formula & symmetry & case & functional & remark & result & experimental value \\
\hline
YSc$_2$ZrSb$_2$ & I4mm, #107 & (100) slab, 6.2-Å-thick slab & HSE12s & - & calculated band gap 0.00 eV & - \\
La$_2$Ni$_2$GeSi & P4mm, #99 & In incorporated on the Si sublattice, substitution level 1/4 & r²SCAN & - & cell parameter a 4.267 angstrom; lattice constant c 6.942 angstrom; average of the 4 shortest interatomic distances from the doping site 2.677 angstrom; change in cell volume per atom 2.551 % & - \\
Pt$_3$Ga & - & film, in (101) orientation,, roughly 9 angstroms thick & HSE & - & calculated band gap 0.00 eV & - \\
gallium oxide & R3m, #160 & neutral O vacancy defect (site 3 of 3), 35-atom host supercell & AM05 & - & calculated widest band gap in the vicinity of the Fermi level 1.175 eV; calculated energy separation between the highest filled and lowest empty states 1.085 eV & undoped Ga2O3 (C2/m): band gap = 4.9 eV (bulk) \\
CoNi$_3$ & R$\bar{3}$m, #166 & (10$\bar{1}$0) slab, 4.9-Å-thick slab & GGA-PBEsol & - & magnetization M 0.98 μB/atom & - \\
Be$_2$Ru & P6$_3$/mmc, #194 & (10$\bar{1}$0) slab, 7.5-Å-thick slab & HSE03 & - & density of states N(E) averaged over approximately E$_F$ ± 0.2 eV 0.484 states/eV per atom & - \\
theta-Al$_2$Cu & - & - & r2SCAN+D3(BJ) & - & density of states N(E) averaged over approximately E$_F$ ± 0.4 eV 0.318 states/eV per atom & - \\
VGeSb & P4/nmm, #129 & (100) slab, 3.6-Å-thick slab & HSE & doubtful & CBM depth below vacuum 4.03 eV & - \\
HfZrCoSi$_2$ & I$\bar{4}$m2, #119 & (100) slab, 5.7-Å-thick slab & HSE & - & calculated band gap 0.00 eV & - \\
Ru$_2$IrSi$_3$ & P4/mmm, #123 & - & BEEF-vdW & - & density of states N(E) averaged over approximately E$_F$ ± 0.4 eV 0.588 states/eV per atom & - \\
Zr$_4$AgZn & P4/mmm, #123 & - & r2SCAN+D3(BJ)-ATM & - & density of states N(E) averaged over approximately E$_F$ ± 0.2 eV 0.750 states/eV per atom & - \\
Ba5Sr4Mg & P4/mmm & - & vdW-DF3-opt1 & - & density of states N(E) averaged over approximately E$_F$ ± 0.2 eV 1.509 states/eV per atom & - \\
Zr$_4$RuRh & P4/mmm, #123 & (101) slab, 6.2-Å-thick slab & r²SCAN & - & density of states N(E) averaged over approximately E$_F$ ± 0.2 eV 0.829 states/eV per atom & - \\
RuGaO$_4$ & - & film, in (001) orientation,, t$_{film}$ ≈ 8 Å, surface ∥ parent {101}_tet & GGA-PBEsol & - & density of states N(E) averaged over approximately E$_F$ ± 0.2 eV 0.491 states/eV per atom; spin polarisation in the vicinity of the Fermi level -15.95 %; maximum spin magnetic moment on a single atom 0.585 μ_B & - \\
HgIn$_2$PbCl$_4$ & C2/m, #12 & (010) slab, 10.8-Å-thick slab & GGA-PBEsol & - & valence band maximum below the vacuum level 4.90 eV & - \\
SrGeTeO$_6$ & P312, #149 & - & HSE12s & - & calculated band gap 5.61 eV & - \\